Within PBE, the (110) surface of B2 NiAl in Pm-3m (6.1 Å film) is found to have an E_surf of 1.7 J/m². Within LDA, a (11-20) film of CdHgS2 (about 8 Å thick ({110} on the underlying cubic axes)) is found to have an E_vac − E_VBM of 6.1 eV. A (110) film of ZnS (about 10 Å thick) was studied in HSE06+D3(BJ), where its computed min. direct gap equals 3.661 eV. Bi4Sb2Te9 in C2/m was studied in HSE06, where its computed energy gap equals 0.7 eV. Within r2SCAN, CoFe in Imma is found to have a magnetization M of 2.3 Bohr magnetons per atom. Experimentally, CoFe (Pm-3m) has a saturation moment per atom of 2.4 μB (nearly complete atomic order). Within HSE06@PBE, CuAu-ordered GaAlN2 in P-4m2 is found to have a computed widest gap in the density of states around E_F of 4.177 eV and a computed gap between the highest occupied and lowest unoccupied levels of 4.177 eV. Within PBEsol, α-Ge3N4 is found to have an a of 8.230 Å and a unit cell dimension c of 5.952 Å. Experiment gives Ge3N4 (P31c) a = 8.196, c = 5.93 Å (α). Within WC, Br_Se (next to 3 Mo) in WMo2S3Se3 in Cm (1 in 9) (remark: doubtful: it includes the strain energy of another functional's geometry) is found to have an energy of substitution of 1.0 eV. TiWC in P3m1 was studied in PBE, where its electronic DOS in a window of about ±0.4 eV centered on the Fermi energy equals 0.449 states/eV per atom. Ir2PdNi3Si3 in Amm2 was studied in r2SCAN, where its mean Ir–neighbor distance (11 nearest neighbors) equals 2.655 Å. Ge substituting for Al in InAlO3 in R3c (1 in 8) was studied in r2SCAN+SOC, where its energy of substitution equals 5.7 eV. Within PBEsol, Cu3TaSe2S2 in Cmm2 is found to have a cell volume per atom of 21 Å³ per atom. Within LDA, TaWSSe3 in P3m1 (remark: doubtful) is found to have an electronic DOS in a window of about ±0.4 eV centered on the Fermi energy of 0.358 states/eV per atom. Within HSE06@PBE, the (010) face of Ga2AlAs3 in Cm (6.0 Å film) is found to have a conduction band minimum below the vacuum level of 4.6 eV. Within Stillinger-Weber (force field), ordered Cd0.5Hg0.5Se0.25Te0.75 in P3m1 is found to have an arithmetic mean of the Voigt and Reuss shear moduli of 18.05 GPa, a Hill-averaged Young's modulus of 47.70 GPa, an elastic stiffness c11 of 70.43 GPa, an elastic stiffness c12 of 33.70 GPa, an elastic stiffness c13 of 29.87 GPa and an elastic stiffness c33 of 72.48 GPa. HfZrCN in P4/mmm was studied in PBE (remark: without LO-TO splitting), where its highest-frequency Γ mode without LO–TO splitting equals 529 cm-1. Neutral V_C in LuNi2B2C in I4/mmm (30-atom cell, from the pure elements) was studied in PBE (remark: doubtful: it includes the strain energy of another functional's geometry), where its defect formation energy equals 0.7 eV. Neutral V_Pt in NiAs-type PtSn in P63/mmc (32-atom cell, Sn-rich) was studied in MS2 (remark: doubtful: it includes the strain energy of another functional's geometry), where its defect formation energy equals 0.5 eV. Within GLLB-SC, a sheet of Mo2Se3Te is found to have a reciprocal of the direction-averaged inverse hole effective mass of 0.641 mₑ. Within rev-vdW-DF2, Sb substituting for S (3-fold site) in Bi2S3 in R-3m (16.7% Sb) is found to have a computed gap between the highest occupied and lowest unoccupied levels of 0.000 eV. Within LDA, the (10-10) face of wurtzite SiC (21.4 Å film, hydrogen-capped) is found to have a conduction band minimum below the vacuum level of 2.7 eV. PtPdSi2 in Pmn21 was studied in LDA, where its a equals 3.527 Å, its cell length b equals 5.541 Å and its unit cell dimension c equals 5.955 Å. Within optB88-vdW, neutral C_i in YCI in C2/m (24-atom cell, from the pure elements) (remark: doubtful: it includes the strain energy of another functional's geometry) is found to have a defect formation energy of 2.1 eV. Neutral V_Hf in t-HfO2 (under +1% of biaxial strain in the (001) plane, 24-atom cell, Hf-rich) was studied in PBE, where its defect formation energy equals 16.0 eV. A sheet of ordered In0.5Ga0.5S0.5Se0.5 was studied in vdW-DF-C09 (remark: doubtful), where its E_vac − E_VBM equals 5.8 eV. Sb_Si in MoSiAs in P4/nmm (1 in 8) was studied in PBE, where its electronic DOS in a window of about ±0.4 eV centered on the Fermi energy equals 0.549 states/eV per atom. The (0001) face of hcp Pd in P63/mmc (13.7 Å film) was studied in r2SCAN (remark: doubtful: it includes the strain energy of another functional's geometry), where its E_surf equals 1.4 J/m². When Pd (fcc, Fm-3m) is measured, the mean surface energy is 2.1 J/m². Within PBE+D3(BJ), a sheet of SnPtS2Se2 in P2/m (1 layer) is found to have an E_vac − E_VBM of 5.9 eV. Within BLYP, the (010) surface of NiSi in Pmmn (11.4 Å film) is found to have an electronic DOS in a window of about ±0.2 eV centered on the Fermi energy of 0.405 states/eV per atom. GaAl5Sb6 in Pm was studied in SevenNet-l3i5 (machine-learned potential), where its E_form equals -0.2 eV atom⁻¹. Ca6Ag6SbAsP4 in P-6 was studied in PET-MAD-S 1.6 (machine-learned potential), where its aggregate shear-wave velocity V_S equals 2.702 km/s and its Debye temperature from elastic constants equals 323.6 K. Neutral V_In (site 5 of 5) in ordered InP0.4As0.4Sb0.2 in Cm (30-atom cell, from the pure elements) was studied in PBE+D3(BJ) (remark: doubtful: it includes the strain energy of another functional's geometry), where its defect formation energy equals 1.1 eV.